Simulation summary

Q: What does HSE06 hybrid DFT give for BaLaCuTe3 (Pnma)?
A: The magnetic moment is 0.00 μ_B/atom.

Q: What does r2SCAN meta-GGA give for monoclinic AlCu3 (C2/m)?
A: The ρ is 7.50 g/cm3, the E_compound − E_competing phases is -2 meV per atom, the cohesive energy per atom is 4.02 eV per atom and the Fermi-level density of states is 0.29 per eV per atom.

Task: estimate the phonons alone in r2SCAN, at 300 K result for rhombohedral Y3Ca2N4 (R-3m) (spin-orbit: if heavy).
Answer: phonon-limited electrical resistivity at 300 K 12.51 μΩ-cm and electron λ_mfp (300 K, r2SCAN, any SOC correction applied) 60.0 nm

Q: What does r2SCAN meta-GGA give for huntite CaMg3C4O12?
A: The modulus of rigidity is 47 GPa and the Young's modulus E is 124 GPa.

Q: What does HSE06 hybrid DFT give for SrHgB2O5 (P-1)?
A: The theoretical minimum direct energy gap is 4.03 eV and the theoretical E_gap with SO coupling is 4.02 eV.

Q: What does r2SCAN meta-GGA give for cubic Hf12MgLi3N16 (Im-3m)?
A: The energy width ΔE of the transparent range above the lowest plasmon resonance is 0.45 eV, the photon-energy span of the hyperbolic band is 0.00 eV, the chroma √(a*² + b*²) is 47, the lightness L* is 37, the a* is 46 and the b* component in CIE L*a*b* color space is -12.

Q: What does r2SCAN meta-GGA give for Sr2CaLa2Ce3O12 (Amm2)?
A: The V/N is 15.6 Å3/atom.

Q: What does r2SCAN meta-GGA give for rhombohedral AlBe2CN (R3m)?
A: The theoretical band gap is 1.76 eV.

Q: What does r2SCAN meta-GGA give for FeCo4Ir (P4/mmm)?
A: The E_f is -0.05 eV per atom.

Q: What does r2SCAN+rVV10 give for Hg2PoF5 (P41212)?
A: The magnetic moment is 0.00 μ_B/atom.

Task: estimate the r2SCAN+rVV10 result for orthorhombic aluminum telluride (Al2Te3) (Imm2).
Answer: ρ 4.55 g/cm3, E_compound − E_competing phases 8 meV per atom and cohesive energy per atom 3.52 eV per atom
Experimentally, Al2Te3 (defect wurtzite) has a density of 4.5 g/cm³. Experimentally, Al2Te3 (phase not stated) has a cohesive energy of 3.36 eV per atom (heats of formation).

Task: estimate the r2SCAN meta-GGA result for zinc blende gallium arsenide (F-43m).
Answer: ε_elec from r2SCAN 11.46
Experiment gives GaAs (F-43m) an electronic permittivity of 10.89 (300 K).

Task: estimate the r2SCAN meta-GGA result for trigonal Al3CuCo (P-3m1).
Answer: E_f -0.37 eV per atom

Task: estimate the r2SCAN+DMFT at 600 K with no U on the anions result for tetragonal NiLa2O4 (P42/ncm) (double counting: following, bands: r2scan, kelvin: 600, wavelength: 633).
Answer: DMFT reflectance at 633 nm 15 %, DMFT absorption coefficient at 633 nm 0.1 per μm, photon energy at which an insulator's DMFT absorption coefficient reaches 5 μm⁻¹ 4.3 eV and α_sol (200 nm film, DMFT) 4 %

Q: What does r2SCAN+rVV10 with independent particles and HSE06's gap, at long wavelengths give for InTeI (P3m1)?
A: The zero-frequency birefringence at the independent-particle level is 0.081 and the zero-frequency IPA refractive index n(0) is 2.51.

Q: What does r2SCAN+U give for Ba2NiTeO6 (R-3m)?
A: The E_f is -2.20 eV per atom.

Q: What does r2SCAN meta-GGA give for monoclinic K2SiS4 (C2/c)?
A: The theoretical band gap is 3.16 eV.

Q: What does r2SCAN meta-GGA give for orthorhombic BeCu4P2 (Ibam)?
A: The charge-current spin polarization Pj (majority spin positive) is 0.00 %, the min. plasma freq. over all directions is 1.59 eV, the plasma frequency maximized over polarization directions is 2.31 eV, the ρλ product is 49.2 10⁻¹⁶ Ω m², the best-axis resistivity scaling figure of merit ρ0 × λ is 38.0 10⁻¹⁶ Ω m² and the ρλ along the worst axis is 77.3 10⁻¹⁶ Ω m².

Q: What does Boltzmann equation in r2SCAN give for orthorhombic HgSrBaGe (Imma)?
A: The ratio of coherence conductivity κc to total lattice thermal conductivity κL at 300 K (BTE with the r2SCAN functional) is 7.16 % and the mean relative phonon linewidth at 300 K (BTE, r2SCAN) is 2.34 %.

Q: What does r2SCAN meta-GGA give for tetragonal Pt6TiHf2Mg3 (100) (I4/mmm)?
A: The surface energy σ is 1.38 J m-2.

Q: What does HSE06 hybrid DFT give for orthorhombic copper(I) sulfide (Cu2S) (Pbcn)?
A: The E_f is -0.24 eV per atom.
Experimentally, Cu2S (chalcocite, P21/c) has a formation enthalpy of -80 kJ/mol (298 K).

Q: What does r2SCAN meta-GGA give for zinc blende indium nitride (111)?
A: The surface energy σ is 2.16 J m-2.

Q: What does r2SCAN meta-GGA give for rhombohedral Hf2O13S3 (R-3c)?
A: The static εr is 9.0.

Task: estimate the r2SCAN meta-GGA result for monoclinic CrAlP2O2N4 (P21/m).
Answer: bulk modulus K 244 GPa

Task: estimate the r2SCAN meta-GGA result for monoclinic Ta3YO9 (P21/m).
Answer: proportion of the positive part of the thermal expansion coefficient α at 300 K cancelled by phonons with Grüneisen parameter γ < 0, from the r2SCAN functional 0.00 % and αV/3 at 300 K (r2SCAN, full QHA) 6.4 ppm/K

Task: estimate the r2SCAN, without spin-orbit coupling, over all directions result for Hf(CN2)2 (Pbcn).
Answer: me* 1.11 m0

Task: estimate the AMSET without the carriers' screening of phonons (r2SCAN's bands fitted to HSE06's, with spin-orbit coupling) result for orthorhombic HfCuTlTe3 (Pnma).
Answer: ratio of POP to total scattering rate for electrons in the pristine crystal at T = 600 K 96 %, n-type power factor anisotropy at 600 K (AMSET, best-axis peak over worst-axis value at the same doping) 679.1, n-type PF_max at 600 K (AMSET, best axis) 28.2 μW/(cm K²), electron conductivity σn at 600 K (10¹⁹ electrons/cm³, AMSET) 19 S/cm and electron drift mobility μ computed using AMSET at a carrier density of 10¹⁹ cm⁻³ and 600 K 12 cm²/Vs

Task: estimate the r2SCAN meta-GGA result for the (221) surface of TaO (Pm-3m).
Answer: E_vac − EF 3.75 eV

Q: What does r2SCAN+rVV10 give for tetragonal VNbO5 (101) (P4) (remark: may be polar)?
A: The surface energy σ is 1.03 J m-2.

Q: What does r2SCAN+rVV10 give for orthorhombic BiSbAs2 (Pmc21)?
A: The V/N is 27.8 Å3/atom.

Q: What does r2SCAN+rVV10 give for tetragonal BeMgO2 (I-42d)?
A: The E_f is -2.87 eV per atom.

Task: estimate the HSE06 hybrid DFT result for Ho3OsO7 (C2221) (remark: without scattering by spins).
Answer: HSE06 lattice thermal conductivity in the a direction at 300 K from the phonon BTE 2.04 W m⁻¹ K⁻¹, lattice thermal conductivity along the b axis at 300 K from the Boltzmann transport equation with HSE06 1.99 W m⁻¹ K⁻¹, lattice thermal conductivity along the c axis at 300 K (BTE, HSE06) 3.09 W m⁻¹ K⁻¹, directionally averaged lattice thermal conductivity κL of the isotopically pure crystal at 300 K from the HSE06 phonon BTE 2.38 W m⁻¹ K⁻¹ and maximum directional lattice thermal conductivity κ_lat at T = 300 K (BTE with HSE06 force constants) 3.09 W m⁻¹ K⁻¹